Computed values

amorphous InGaZnO4 quenched at 3 K/ps, O atom (bonded to 1 In, 1 Ga and 2 Zn; 3.02 Å from the defect) at an O vacancy holding one H (charge -1; as H on metal; the missing O was bonded to 1 In and 2 Ga; nearest metals Ga at 1.6 Å, In at 1.6 Å, Ga at 2.2 Å, In at 3.1 Å and Ga at 3.6 Å) by LAK on r2SCAN geometries (remark: such values missed their lab check; a learned potential made the glass; metals trap two of the electrons, and in HSE06 such forms are almost never as stable as charge +1) => quadrupole coupling C_Q of ¹⁷O 3.32 MHz
amorphous oxide of In and Zn in the atomic ratio 1:2, O atom (bonded to 2 In and 1 Zn; 3.63 Å from the defect) at an O vacancy (charge 0; the missing O was bonded to 2 In and 2 Zn; nearest metals Zn at 1.7 Å, In at 1.8 Å, In at 2.1 Å, Zn at 2.9 Å and Zn at 3.5 Å) by HSE06 on r2SCAN geometries (remark: such values missed their lab check; a learned potential made the glass; it may ionize in a larger cell) => quadrupole coupling C_Q of ¹⁷O 3.66 MHz
amorphous In-Ga-Zn oxide (In:Ga:Zn = 1:1:2), O atom (bonded to 2 In and 2 Zn; 3.19 Å from the defect) at an O vacancy holding one H (charge +1; as H on metal; the missing O was bonded to 1 In, 1 Ga and 2 Zn; nearest metals In at 2.0 Å, Zn at 2.3 Å, Zn at 2.4 Å, Ga at 2.7 Å and Zn at 3.5 Å) by LAK on r2SCAN geometries (remark: such values missed their lab check; a learned potential made the glass; includes a lasting rearrangement of the glass) => quadrupole coupling C_Q of ¹⁷O -2.79 MHz
amorphous In-Zn oxide (In:Zn = 1:5), O atom (bonded to 1 In and 3 Zn; 2.88 Å from the defect) at interstitial H (charge +1; as a hydroxyl; nearest metals Zn at 2.5 Å, Zn at 2.5 Å, Zn at 2.5 Å, Zn at 2.6 Å and Zn at 2.7 Å) by DFT (r2SCAN) (remark: such values missed their lab check; a learned potential made the glass) => quadrupole coupling C_Q of ¹⁷O 5.91 MHz, field-gradient asymmetry η 0.42
amorphous oxide with a metal composition of In:Ga:Zn = 1:2:1, O atom (bonded to 2 Ga and 2 Zn; 3.66 Å from the defect) at interstitial H (charge -1; as a hydroxyl; nearest metals Ga at 2.5 Å, Ga at 2.6 Å, Ga at 2.6 Å, In at 2.7 Å and Ga at 3.4 Å) by LAK on r2SCAN geometries (remark: such values missed their lab check; a learned potential made the glass; metals trap two of the electrons, and in HSE06 such forms are almost never as stable as charge +1; includes a lasting rearrangement of the glass) => quadrupole coupling C_Q of ¹⁷O -2.43 MHz
amorphous In-Ga-Zn oxide (In:Ga:Zn = 4:2:3), O atom (bonded to 1 In, 1 Ga and 1 Zn at 1.83 to 2.10 Å), defect-free, quenched sample 4 by HSE06 on r2SCAN geometries (remark: such values missed their lab check; a learned potential made the glass) => quadrupole coupling C_Q of ¹⁷O 4.95 MHz
amorphous In-Ga-Zn oxide (In:Ga:Zn = 2:1:2), O atom (bonded to 2 Ga and 1 Zn; 2.57 Å from the defect) at interstitial H (charge -1; as a hydroxyl; nearest metals Zn at 2.5 Å, In at 2.7 Å, Ga at 2.7 Å, Ga at 2.9 Å and Ga at 3.0 Å) by LAK on r2SCAN geometries (remark: such values missed their lab check; a learned potential made the glass; it may ionize in a larger cell; metals trap two of the electrons, and in HSE06 such forms are almost never as stable as charge +1; includes a lasting rearrangement of the glass) => quadrupole coupling C_Q of ¹⁷O 4.51 MHz
amorphous oxide with a metal composition of In:Ga:Zn = 5:1:6, O atom (bonded to 1 In and 2 Zn; 3.56 Å from the defect) at an O vacancy (charge 0; the missing O was bonded to 2 In and 1 Ga; nearest metals Ga at 1.5 Å, In at 1.8 Å, Zn at 3.2 Å, In at 3.3 Å and Zn at 3.4 Å) by HSE06 on r2SCAN geometries (remark: such values missed their lab check; a learned potential made the glass; includes a lasting rearrangement of the glass) => quadrupole coupling C_Q of ¹⁷O 4.23 MHz